formula  space group  functional  result
SmScGe  I4/mmm  DFT (r2SCAN)  bulk modulus 74 GPa
Ca2Ir2Si2C  No. 12  DFT (r2SCAN)  mean Bader basin volume (Ca) 13.0 Å³; mean Bader basin volume (Ir) 23.8 Å³; mean Bader basin volume (Si) 17.2 Å³; mean Bader basin volume (C) 12.6 Å³
Rb2NaRhCl6  No. 164  r2SCAN+rVV10  nearest neighbours (Rh–Cl) 2.36 Å; nearest neighbours (Na–Cl) 2.68 Å; nearest neighbours (Rb–Cl) 3.38 Å
NaBaLaBr6  No. 163  r2SCAN+SOC  valence spin splitting 0.00 meV; valence spin splitting coefficient α 0.00 eV Å; conduction spin splitting 0.00 meV; conduction spin splitting coefficient α 0.00 eV Å
NiPdTe6  R-3  r2SCAN+rVV10  permittivity at 633 nm (ε1) -16; permittivity at 633 nm (ε2) 28
KIn(BF4)2  No. 147  DFT (r2SCAN)  mean Bader charge (K) 0.93 e; mean Bader charge (In) 0.98 e; mean Bader charge (B) 2.52 e; mean Bader charge (F) -0.87 e
LiBeP  No. 129  DFT (r2SCAN)  quadrupole coupling size (Be) 0.061 MHz; highest NQR line (Be) 0.031 MHz; field gradient Vzz (P) -0.141 ×10²¹ V/m²; field gradient's asymmetry (P) 0.00
LaGaAl  No. 187  DFT (r2SCAN)  mean Bader charge (La) 1.43 e; mean Bader charge (Ga) -2.01 e; mean Bader charge (Al) 0.58 e
Sc2Mg3Cu2  No. 65  DFT (r2SCAN)  unscreened plasma energy of free electrons 3.84 eV; least unscreened plasma energy over polarisations 2.87 eV; lowest plasmon 12.31 eV; plasmonic quality −ε1/ε2 at 633 nm 1.2; sunlight absorbed by an opaque piece 28 %; daylight through a 10 nm film 32 %
La2MnRhO6  No. 12  r2SCAN+U  electron density of states mass 3.3 m_e; effective density of conduction states at 300 K 1.5e+20 per cm³; distance to the next conduction band of its spin 1.12 eV; hole mass 1.8 m_e; hole density of states mass 2.6 m_e; effective density of valence states at 300 K 1.1e+20 per cm³
NiPdCuSn  No. 119  DFT (r2SCAN)  volume 14.2 Å³/atom
RbY2InSe4  No. 187  r2SCAN+rVV10  elastic constant (C11) 73.7 GPa; elastic constant (C12) 26.3 GPa; elastic constant (C13) 25.4 GPa; elastic constant (C33) 77.8 GPa; elastic constant (C44) 24.3 GPa